Computed values

Al$_{0.67}$Sc$_{0.33}$N with 2.08% cation-site Y doping in the layered-hexagonal (h-BN-type) phase, layers held planar, fully relaxed Al$_{31}$Sc$_{16}$YN$_{48}$ supercell, one special quasi-random structure
functional: DFT-PBEsol
remark: the same calculation in HSE06 missed its lab check
theoretical VBM–CBM gap (counting any defect levels): 1.37 eV

low-density amorphous InGaZnO$_4$ (5.24 g/cm³), In atom (bonded to 5 O; 2.79 Å from the defect) at interstitial H (charge -1; as H on metal; nearest metals In at 1.8 Å, In at 2.8 Å, Ga at 3.0 Å, Zn at 3.2 Å and In at 3.3 Å)
functional: LAK on r2SCAN geometries
remark: such values missed their lab check, which had only other elements; a learned potential made the glass; usually not the lowest form at this charge; includes a lasting rearrangement of the glass
¹¹⁵In C_Q: 221 MHz

O vacancy near the interface of orthorhombic Hf$_{0.5}$Zr$_{0.5}$O$_2$(100) on amorphous SiO$_2$, 1.8 Å into the amorphous SiO2 from interface 1, total charge 0, reaction: Si-Si + H2 → Si-H + H-Si
functional: HISS + transition-state theory with a kT/h prefactor
remark: one path at one site in one model; may include a change elsewhere in the stack; not checked against measurements
log10 of the zero-point-energy-corrected forward reaction frequency in Hz (s⁻¹) at 125 °C: -18.9
log10 of the zero-point-energy-corrected forward reaction frequency in Hz (s⁻¹) at 400 °C: -5.7

Al(100) + 3.1 Cl/nm² (adsorbed on the bare surface), reaction Cl(g) → Cl(surface), in-plane supercell area: 1.27 nm2
functional: rev-vdW-DF2//r2SCAN+rVV10
remark: r2SCAN+rVV10 missed its lab check; a rebuilt layer, which a real surface needn't reach
mean ΔE$_{rxn}$ from zero up to this coverage: -3.63 eV